Computed values

| Crystal | Space group | System | Functional | Remark | Result | experiment |
|---|---|---|---|---|---|---|
| Mn2Rh3Sb | P-3m1, no. 164 | - | HSE06 hybrid DFT | doubtful: it includes the strain energy of another functional's geometry | formation energy per atom -0.7 eV per atom | - |
| BAl6P2As5 | Imm2 | +1% biaxial strain in the (001) plane, other dimensions held | GGA-PBEsol | - | electron band mass 0.32 m₀ | - |
| InSe | C2/m | +2% uniaxial strain along [100] | HSE06+D3 | - | maximum distance from Se to its first-shell neighbors 2.680 Å; strain averaged over the two transverse directions -1.857 % | - |
| Ga2BPAs2 | Imm2, no. 44 | +1% biaxial strain in the (001) plane | r2SCAN meta-GGA | - | mean atomic volume 19 Å³ per atom | - |
| MoRu5Si4 | P4/mmm, no. 123 | - | SevenNet-0 (machine-learned potential) | - | compression modulus 276 GPa | - |
| Sr2TeSe2 | I4/mmm | at 1 GPa | HSE06 hybrid DFT | - | calculated minimum direct energy gap 2.223 eV; harmonic average of the effective mass of holes over crystal directions 0.547 m₀ | - |
| V9Se8 | P1, no. 1 | - | HSE06 hybrid DFT | - | density of states within about 0.4 eV of the Fermi energy 0.316 states/eV per atom | - |
| scheelite-type CaMoO4 | I41/a | +2% biaxial strain in the (001) plane, other dimensions held | GGA-PBEsol | - | low-frequency dielectric constant 13 | unstrained CaMoO4 (I41/a): static permittivity 10.8 (ceramic, at microwave frequency) |